compound	space group	method	remark	largest atomic magnetic moment [Bohr magnetons]	magnetization [T]	energetic preference for ferromagnetism over the lowest-lying alternative ordering [meV per magnetic atom]
CuZrF₆	I4/m, #87	r²SCAN+rVV10	the magnetic order is undecided	0.81	0.00	-1